Calculated properties

Ir1 Mo2 Ni6 [#69] by DFT (r2SCAN) -> unscreened Drude plasma frequency ħω_p 4.85 eV, smallest principal Drude plasma energy ħω_p 4.31 eV, position of the lowest plasmon resonance 12.70 eV, Q_LSP (−ε′/ε″) at 633 nm 0.15, absorptance averaged over the solar spectrum in the opaque limit 30 %, visible light transmittance of a 10 nm film 12 %
Fe1 Ta3 [#123] by DFT (r2SCAN) -> unscreened Drude plasma frequency ħω_p 5.14 eV, smallest principal Drude plasma energy ħω_p 3.26 eV, position of the lowest plasmon resonance 21.54 eV, Q_LSP (−ε′/ε″) at 633 nm 0.23, absorptance averaged over the solar spectrum in the opaque limit 37 %, visible light transmittance of a 10 nm film 22 %
Bi1 Mg5 Rh4 [#123] by DFT (r2SCAN) -> unscreened Drude plasma frequency ħω_p 6.38 eV, smallest principal Drude plasma energy ħω_p 4.39 eV, position of the lowest plasmon resonance 14.63 eV, Q_LSP (−ε′/ε″) at 633 nm 0.93, absorptance averaged over the solar spectrum in the opaque limit 27 %, visible light transmittance of a 10 nm film 33 %
Sb1 Zn1 [#2] by r2SCAN+rVV10 -> unscreened Drude plasma frequency ħω_p 1.73 eV, smallest principal Drude plasma energy ħω_p 0.91 eV, position of the lowest plasmon resonance 14.08 eV, absorptance averaged over the solar spectrum in the opaque limit 54 %, visible light transmittance of a 10 nm film 25 %, energy width ΔE of the hyperbolic window 0.00 eV
Ga1 Hf1 Ir1 Mg1 [#216] by DFT (r2SCAN) -> unscreened Drude plasma frequency ħω_p 3.70 eV, position of the lowest plasmon resonance 13.70 eV, absorptance averaged over the solar spectrum in the opaque limit 47 %, visible light transmittance of a 10 nm film 30 %, mean imaginary part of the interband dielectric function from 800 to 2500 nm 36
C1 V4 [#141] by DFT (r2SCAN) -> unscreened Drude plasma frequency ħω_p 2.36 eV, smallest principal Drude plasma energy ħω_p 1.88 eV, position of the lowest plasmon resonance 20.92 eV, absorptance averaged over the solar spectrum in the opaque limit 40 %, visible light transmittance of a 10 nm film 15 %, energy width ΔE of the hyperbolic window 0.00 eV
Ga2 La1 Pd1 Rh1 [#129] by DFT (r2SCAN) -> unscreened Drude plasma frequency ħω_p 4.03 eV, smallest principal Drude plasma energy ħω_p 3.08 eV, position of the lowest plasmon resonance 12.94 eV, Q_LSP (−ε′/ε″) at 633 nm 0.30, absorptance averaged over the solar spectrum in the opaque limit 38 %, visible light transmittance of a 10 nm film 30 %
Ir4 La1 Y1 [#216] by DFT (r2SCAN) -> unscreened Drude plasma frequency ħω_p 2.36 eV, position of the lowest plasmon resonance 12.74 eV, Q_LSP (−ε′/ε″) at 633 nm 0.42, absorptance averaged over the solar spectrum in the opaque limit 34 %, visible light transmittance of a 10 nm film 16 %, mean imaginary part of the interband dielectric function from 800 to 2500 nm 64
Ca3 Ga3 Ni1 Si2 [#189] by DFT (r2SCAN) -> unscreened Drude plasma frequency ħω_p 3.42 eV, smallest principal Drude plasma energy ħω_p 2.83 eV, position of the lowest plasmon resonance 13.78 eV, absorptance averaged over the solar spectrum in the opaque limit 45 %, visible light transmittance of a 10 nm film 19 %, energy width ΔE of the hyperbolic window 0.00 eV
Pd3 Rh1 Te6 [#146] by DFT (r2SCAN) -> unscreened Drude plasma frequency ħω_p 3.54 eV, smallest principal Drude plasma energy ħω_p 3.47 eV, position of the lowest plasmon resonance 17.61 eV, Q_LSP (−ε′/ε″) at 633 nm 0.10, absorptance averaged over the solar spectrum in the opaque limit 38 %, visible light transmittance of a 10 nm film 22 %
Ni3 Y1 Zn9 [#12] by DFT (r2SCAN) -> unscreened Drude plasma frequency ħω_p 4.30 eV, smallest principal Drude plasma energy ħω_p 4.00 eV, position of the lowest plasmon resonance 13.14 eV, Q_LSP (−ε′/ε″) at 633 nm 0.27, absorptance averaged over the solar spectrum in the opaque limit 34 %, visible light transmittance of a 10 nm film 24 %
SrAu8Bi3 [P3m1] by DFT (r2SCAN) -> unscreened Drude plasma frequency ħω_p 3.05 eV, smallest principal Drude plasma energy ħω_p 2.56 eV, position of the lowest plasmon resonance 10.88 eV, Q_LSP (−ε′/ε″) at 633 nm 0.25, absorptance averaged over the solar spectrum in the opaque limit 37 %, visible light transmittance of a 10 nm film 17 %